Computed values

At the r2SCAN+rVV10 level, Cd$_{2}$MnCl$_{6}$ (P-31m) (remark: doubtful) shows a hole mass (harmonic mean over directions) of 1.802 m_e. At the GGA-PBEsol level, LiRuBr4 (I-4) (remark: doubtful) shows a hole mass (harmonic mean over directions) of 1.973 m_e. According to AK13, MgGa$_{2}$HfO$_{6}$ (R3) (remark: doubtful) has a hole mass (harmonic mean over directions) of 2.616 m_e. At the GGA-PBEsol level, Na$_{2}$GeBr$_{2}$Cl$_{2}$ (Cmmm) shows a hole mass (harmonic mean over directions) of 1.136 m_e, a shear modulus (Hill average) of 9.50 GPa, a Young's modulus (Hill average) of 23.99 GPa, a highest zone-centre vibration of the computed cell of 211.1 cm⁻¹, a Poisson's ratio (Hill average) of 0.263 and a longitudinal speed of sound in a polycrystal of 3.074 km/s. According to r²SCAN, Mg$_{2}$CdZnS$_{4}$ (Cm) has a hole mass (harmonic mean over directions) of 0.619 m_e. At the r²SCAN level, RbLiBr$_{2}$ (Immm) (remark: doubtful) shows a hole mass (harmonic mean over directions) of 1.220 m_e. At the LDA level, Cd3Al2GaSb3Te3 (Cm) shows a hole mass (harmonic mean over directions) of 0.089 m_e. According to GGA-PBEsol, AuRhO$_{2}$ (P6$_{3}$/mmc) has a hole mass (harmonic mean over directions) of 3.602 m_e, a shear modulus (Hill average) of 49.95 GPa, a Young's modulus (Hill average) of 137.9 GPa, an elastic constant C11 of 250.8 GPa and an elastic constant C12 of 127.4 GPa.